DFT results

| Crystal | System | Theory | Remark | Result |
|---|---|---|---|---|
| amorphous Ga-Zn oxide (Ga:Zn = 2:1) | O atom (bonded to 2 Ga and 1 Zn; 2.60 Å from the defect) at an O vacancy (charge 0; the missing O was bonded to 2 Ga and 1 Zn; nearest metals Ga at 1.2 Å, Ga at 1.5 Å, Zn at 2.7 Å, Ga at 3.5 Å and Zn at 3.6 Å) | LAK on r2SCAN geometries | such values missed their lab check; a learned potential made the glass; includes a lasting rearrangement of the glass | quadrupole coupling C_Q of ¹⁷O 4.85 MHz |
| the reaction SiF3N(CH3)2* → SiF2N(CH3)2* + F* on Ni/Si-terminated NiSi(010) (axes b < a < c) | - | rev-vdW-DF2 | this method missed its lab check | activation barrier from the adsorbed reactant 0.34 eV; energy of the transition state relative to the gas-phase reactant -0.22 eV |